Calculated properties

| Formula | Symmetry | Functional | Theoretical band-gap energy [eV] |
|---|---|---|---|
| TiSnPb2O6 | Amm2 | DFT-PBE | 2.26 |